DFT results

Compound  Space group  Case  Theory  Remark  Surface energy γ [J m-2]
Zn2Ga2Te3  I41/amd  (101) surface  r²SCAN+rVV10  -  0.62
HfYONS (01-12) surface  P3m1, No. 156  -  r2SCAN  may be polar  1.28